Calculated properties

At the rVV10 level, TiZrSnS2Se4 (space group Cm) (remark: doubtful: the cell and its end members may not have kept one structure) shows a TiSn2S2Se4–TiZr2S2Se4 mixing energy (C2/m endmembers as reference) of 9.146 meV atom⁻¹.